Calculated properties

At the DFT (r2SCAN) level, In2AgSc (space group P4/mmm, tetragonal) shows a plasma energy of 5.80 eV, a root-mean-square Fermi velocity of 7.00 ×10⁵ m/s, a λ × ρ_0 of 10.9 ×10⁻¹⁶ Ω m², a smallest intraband plasma frequency of 5.52 eV, a maximum plasma energy ħω_p of 5.94 eV and a ρλ product along the best axis of 10.3 ×10⁻¹⁶ Ω m².
At the DFT (r2SCAN) level, In2Pt2Ba (space group P4/nmm, tetragonal) shows a plasma energy of 4.44 eV, a root-mean-square Fermi velocity of 5.88 ×10⁵ m/s, a λ × ρ_0 of 15.5 ×10⁻¹⁶ Ω m², a smallest intraband plasma frequency of 2.89 eV, a maximum plasma energy ħω_p of 5.04 eV and a ρλ product along the best axis of 11.8 ×10⁻¹⁶ Ω m².
According to DFT (r2SCAN), BaPt2GaGe (space group P4/nmm) has a plasma energy of 4.30 eV, a root-mean-square Fermi velocity of 4.91 ×10⁵ m/s, a λ × ρ_0 of 13.6 ×10⁻¹⁶ Ω m², a smallest intraband plasma frequency of 2.91 eV, a maximum plasma energy ħω_p of 4.85 eV and a ρλ product along the best axis of 10.7 ×10⁻¹⁶ Ω m².
At the DFT (r2SCAN) level, Y2MgZr3N6 (space group C2/m) shows a plasma energy of 4.99 eV, a root-mean-square Fermi velocity of 7.86 ×10⁵ m/s, a λ × ρ_0 of 15.9 ×10⁻¹⁶ Ω m², a smallest intraband plasma frequency of 4.71 eV, a maximum plasma energy ħω_p of 5.28 eV and a ρλ product along the best axis of 14.3 ×10⁻¹⁶ Ω m².
At the DFT (r2SCAN) level, La3Y3Au4 (space group Amm2) shows a plasma energy of 2.02 eV, a root-mean-square Fermi velocity of 2.18 ×10⁵ m/s, a λ × ρ_0 of 28.3 ×10⁻¹⁶ Ω m², a smallest intraband plasma frequency of 1.65 eV, a maximum plasma energy ħω_p of 2.37 eV and a ρλ product along the best axis of 20.3 ×10⁻¹⁶ Ω m².
According to DFT (r2SCAN), InPt2Ca2Ge3 (space group Cm, monoclinic) has a plasma energy of 4.47 eV, a root-mean-square Fermi velocity of 6.55 ×10⁵ m/s, a λ × ρ_0 of 17.0 ×10⁻¹⁶ Ω m², a smallest intraband plasma frequency of 4.11 eV, a maximum plasma energy ħω_p of 4.65 eV and a ρλ product along the best axis of 15.2 ×10⁻¹⁶ Ω m².
According to DFT (r2SCAN), ZrSc2 (space group C2/m, monoclinic) has a plasma energy of 2.40 eV, a root-mean-square Fermi velocity of 2.38 ×10⁵ m/s, a λ × ρ_0 of 21.7 ×10⁻¹⁶ Ω m², a smallest intraband plasma frequency of 2.00 eV, a maximum plasma energy ħω_p of 2.79 eV and a ρλ product along the best axis of 15.7 ×10⁻¹⁶ Ω m².
According to DFT (r2SCAN), Ag2YLaAs4 (space group P4mm, tetragonal) has a plasma energy of 4.96 eV, a root-mean-square Fermi velocity of 10.4 ×10⁵ m/s, a λ × ρ_0 of 23.2 ×10⁻¹⁶ Ω m², a smallest intraband plasma frequency of 0.84 eV, a maximum plasma energy ħω_p of 6.05 eV and a ρλ product along the best axis of 15.7 ×10⁻¹⁶ Ω m².
According to r²SCAN+rVV10, U2MgCs2Se6 (space group C2/m, monoclinic) has a plasma energy of 0.51 eV, a root-mean-square Fermi velocity of 1.24 ×10⁵ m/s, a λ × ρ_0 of 259 ×10⁻¹⁶ Ω m², a smallest intraband plasma frequency of 0.06 eV, a maximum plasma energy ħω_p of 0.85 eV and a ρλ product along the best axis of 93.6 ×10⁻¹⁶ Ω m².
According to r²SCAN+rVV10, PtLa2Se (space group P6_3/mmc, hexagonal) has a plasma energy of 1.56 eV, a root-mean-square Fermi velocity of 3.28 ×10⁵ m/s, a λ × ρ_0 of 68.7 ×10⁻¹⁶ Ω m², a smallest intraband plasma frequency of 0.78 eV, a maximum plasma energy ħω_p of 1.83 eV and a ρλ product along the best axis of 50.3 ×10⁻¹⁶ Ω m².
According to DFT (r2SCAN), Fe5Si3 (space group Im-3m, cubic) has a plasma energy of 1.86 eV, a root-mean-square Fermi velocity of 1.74 ×10⁵ m/s, a λ × ρ_0 of 28.1 ×10⁻¹⁶ Ω m² and a transport spin polarization P_t of 100 %.
At the DFT (r2SCAN) level, Pd4Ru (space group I4/m, tetragonal) shows a plasma energy of 3.61 eV, a root-mean-square Fermi velocity of 2.57 ×10⁵ m/s, a λ × ρ_0 of 11.6 ×10⁻¹⁶ Ω m², a smallest intraband plasma frequency of 3.59 eV, a maximum plasma energy ħω_p of 3.65 eV and a ρλ product along the best axis of 10.6 ×10⁻¹⁶ Ω m².
At the DFT (r2SCAN) level, Fe8Al2Si (space group C2/m) shows a plasma energy of 5.08 eV, a root-mean-square Fermi velocity of 4.50 ×10⁵ m/s, a λ × ρ_0 of 10.9 ×10⁻¹⁶ Ω m², a smallest intraband plasma frequency of 4.83 eV, a maximum plasma energy ħω_p of 5.30 eV and a ρλ product along the best axis of 9.46 ×10⁻¹⁶ Ω m².
According to DFT (r2SCAN), Mg8Rh2Ag (space group C2/m) has a plasma energy of 4.90 eV, a root-mean-square Fermi velocity of 7.33 ×10⁵ m/s, a λ × ρ_0 of 15.6 ×10⁻¹⁶ Ω m², a smallest intraband plasma frequency of 4.63 eV, a maximum plasma energy ħω_p of 5.04 eV and a ρλ product along the best axis of 14.4 ×10⁻¹⁶ Ω m².
According to DFT (r2SCAN), PtIrMg2 (space group P4/mmm, tetragonal) has a plasma energy of 6.42 eV, a root-mean-square Fermi velocity of 9.21 ×10⁵ m/s, a λ × ρ_0 of 11.6 ×10⁻¹⁶ Ω m², a smallest intraband plasma frequency of 5.37 eV, a maximum plasma energy ħω_p of 6.89 eV and a ρλ product along the best axis of 10.4 ×10⁻¹⁶ Ω m².
At the DFT (r2SCAN) level, In2ZnHf (space group P4/mmm, tetragonal) shows a plasma energy of 5.59 eV, a root-mean-square Fermi velocity of 9.41 ×10⁵ m/s, a λ × ρ_0 of 16.0 ×10⁻¹⁶ Ω m², a smallest intraband plasma frequency of 5.58 eV, a maximum plasma energy ħω_p of 5.62 eV and a ρλ product along the best axis of 15.9 ×10⁻¹⁶ Ω m².
At the r²SCAN+rVV10 level, U2LiK3Se6 (space group C2/m, monoclinic) shows a plasma energy of 0.37 eV, a root-mean-square Fermi velocity of 1.02 ×10⁵ m/s, a λ × ρ_0 of 395 ×10⁻¹⁶ Ω m², a smallest intraband plasma frequency of 0.06 eV, a maximum plasma energy ħω_p of 0.49 eV and a ρλ product along the best axis of 226 ×10⁻¹⁶ Ω m².
According to DFT (r2SCAN), HfCd2BiO6 (space group R3, rhombohedral) has a plasma energy of 1.07 eV, a root-mean-square Fermi velocity of 2.01 ×10⁵ m/s, a λ × ρ_0 of 96.0 ×10⁻¹⁶ Ω m², a smallest intraband plasma frequency of 1.06 eV, a maximum plasma energy ħω_p of 1.08 eV and a ρλ product along the best axis of 89.3 ×10⁻¹⁶ Ω m².
At the DFT (r2SCAN) level, AgPtY2 (space group P2_1/m, monoclinic) shows a plasma energy of 3.50 eV, a root-mean-square Fermi velocity of 4.30 ×10⁵ m/s, a λ × ρ_0 of 18.6 ×10⁻¹⁶ Ω m², a smallest intraband plasma frequency of 2.90 eV, a maximum plasma energy ħω_p of 3.97 eV and a ρλ product along the best axis of 15.0 ×10⁻¹⁶ Ω m².
At the DFT (r2SCAN) level, Sc6Si2Te3Se (space group C2/m) shows a plasma energy of 3.20 eV, a root-mean-square Fermi velocity of 4.75 ×10⁵ m/s, a λ × ρ_0 of 23.8 ×10⁻¹⁶ Ω m², a smallest intraband plasma frequency of 2.45 eV, a maximum plasma energy ħω_p of 3.69 eV and a ρλ product along the best axis of 18.6 ×10⁻¹⁶ Ω m².
At the DFT (r2SCAN) level, Mn2Zr (space group P6_3/mmc, hexagonal) shows a plasma energy of 1.78 eV, a root-mean-square Fermi velocity of 2.11 ×10⁵ m/s, a λ × ρ_0 of 35.1 ×10⁻¹⁶ Ω m², a smallest intraband plasma frequency of 1.66 eV, a maximum plasma energy ħω_p of 1.99 eV and a ρλ product along the best axis of 29.0 ×10⁻¹⁶ Ω m².
According to DFT (r2SCAN), Ag4Y3La (space group P4/mmm, tetragonal) has a plasma energy of 4.24 eV, a root-mean-square Fermi velocity of 5.26 ×10⁵ m/s, a λ × ρ_0 of 15.2 ×10⁻¹⁶ Ω m², a smallest intraband plasma frequency of 4.20 eV, a maximum plasma energy ħω_p of 4.32 eV and a ρλ product along the best axis of 15.1 ×10⁻¹⁶ Ω m².
According to DFT (r2SCAN), AlPd2Sc2 (space group Immm, orthorhombic) has a plasma energy of 4.26 eV, a root-mean-square Fermi velocity of 4.58 ×10⁵ m/s, a λ × ρ_0 of 13.4 ×10⁻¹⁶ Ω m², a smallest intraband plasma frequency of 2.25 eV, a maximum plasma energy ħω_p of 5.50 eV and a ρλ product along the best axis of 9.44 ×10⁻¹⁶ Ω m².
According to DFT (r2SCAN), InNi5Te (space group P4/mmm, tetragonal) has a plasma energy of 3.53 eV, a root-mean-square Fermi velocity of 3.30 ×10⁵ m/s, a λ × ρ_0 of 14.2 ×10⁻¹⁶ Ω m², a smallest intraband plasma frequency of 3.28 eV, a maximum plasma energy ħω_p of 3.98 eV and a ρλ product along the best axis of 12.0 ×10⁻¹⁶ Ω m².
At the DFT (r2SCAN) level, Ni18Bi3AsS16 (space group I4/mmm, tetragonal) shows a plasma energy of 1.74 eV, a root-mean-square Fermi velocity of 2.55 ×10⁵ m/s, a λ × ρ_0 of 46.6 ×10⁻¹⁶ Ω m², a smallest intraband plasma frequency of 1.46 eV, a maximum plasma energy ħω_p of 2.19 eV and a ρλ product along the best axis of 29.9 ×10⁻¹⁶ Ω m².
According to DFT (r2SCAN), InMnNi2 (space group I4/mmm, tetragonal) has a plasma energy of 6.68 eV, a root-mean-square Fermi velocity of 7.66 ×10⁵ m/s, a λ × ρ_0 of 9.44 ×10⁻¹⁶ Ω m², a smallest intraband plasma frequency of 6.18 eV, a maximum plasma energy ħω_p of 7.59 eV and a ρλ product along the best axis of 6.40 ×10⁻¹⁶ Ω m².
At the DFT (r2SCAN) level, Sn2Pt9Mn (space group P4/mmm, tetragonal) shows a plasma energy of 3.28 eV, a root-mean-square Fermi velocity of 3.26 ×10⁵ m/s, a λ × ρ_0 of 16.4 ×10⁻¹⁶ Ω m², a smallest intraband plasma frequency of 2.64 eV, a maximum plasma energy ħω_p of 3.56 eV and a ρλ product along the best axis of 14.4 ×10⁻¹⁶ Ω m².
At the DFT (r2SCAN) level, Co3ScB2 (space group P6/mmm, hexagonal) shows a plasma energy of 3.06 eV, a root-mean-square Fermi velocity of 3.27 ×10⁵ m/s, a λ × ρ_0 of 18.8 ×10⁻¹⁶ Ω m², a smallest intraband plasma frequency of 2.07 eV, a maximum plasma energy ħω_p of 4.43 eV and a ρλ product along the best axis of 9.67 ×10⁻¹⁶ Ω m².
According to DFT (r2SCAN), Ga3CuMg3Ge2 (space group P-62m, hexagonal) has a plasma energy of 5.27 eV, a root-mean-square Fermi velocity of 8.78 ×10⁵ m/s, a λ × ρ_0 of 16.5 ×10⁻¹⁶ Ω m², a smallest intraband plasma frequency of 5.03 eV, a maximum plasma energy ħω_p of 5.72 eV and a ρλ product along the best axis of 14.3 ×10⁻¹⁶ Ω m².
At the DFT (r2SCAN) level, Ti5ZrC6 (space group C2/m, monoclinic) shows a plasma energy of 3.59 eV, a root-mean-square Fermi velocity of 6.37 ×10⁵ m/s, a λ × ρ_0 of 25.7 ×10⁻¹⁶ Ω m², a smallest intraband plasma frequency of 3.53 eV, a maximum plasma energy ħω_p of 3.66 eV and a ρλ product along the best axis of 24.8 ×10⁻¹⁶ Ω m².
According to DFT (r2SCAN), Zn2Ru12P7 (space group P-6, hexagonal) has a plasma energy of 0.81 eV, a root-mean-square Fermi velocity of 1.01 ×10⁵ m/s, a λ × ρ_0 of 87.1 ×10⁻¹⁶ Ω m², a smallest intraband plasma frequency of 0.49 eV, a maximum plasma energy ħω_p of 1.21 eV and a ρλ product along the best axis of 41.1 ×10⁻¹⁶ Ω m².
According to DFT (r2SCAN), Al4RuMg (space group Pmma, orthorhombic) has a plasma energy of 3.84 eV, a root-mean-square Fermi velocity of 5.98 ×10⁵ m/s, a λ × ρ_0 of 21.9 ×10⁻¹⁶ Ω m², a smallest intraband plasma frequency of 3.66 eV, a maximum plasma energy ħω_p of 4.09 eV and a ρλ product along the best axis of 19.8 ×10⁻¹⁶ Ω m².